DFT results

r²SCAN+rVV10 shifted to the HSE06 gap run on Li3Ca3Bi2Sb (#189) finished: n_∞ = 3.12, high-frequency dielectric constant = 9.74, optical constant n at 589 nm = 3.95, long-wavelength birefringence = 0.021, birefringence (λ = 589 nm) = 0.379, energy at which direct absorption first reaches 1 per micrometre = 1.50 eV